* monoclinic neptunium tetrabromide [P2/c]: r2SCAN+rVV10 shifted to the HSE06 gap long-wavelength refractive index 1.99, high-frequency dielectric constant 3.98, refractive index at 589 nm 2.12, Δn(λ → ∞) 0.118, birefringence value (Δn) at λ = 589 nm 0.169, energy at which direct absorption first reaches 1 per micrometre 2.42 eV
* rhombohedral CsBiO3 [R-3]: r2SCAN shifted to the HSE06 gap long-wavelength refractive index 1.98, high-frequency dielectric constant 3.92, refractive index at 589 nm 2.10, Δn(λ → ∞) 0.054, birefringence value (Δn) at λ = 589 nm 0.085, energy at which direct absorption first reaches 1 per micrometre 2.70 eV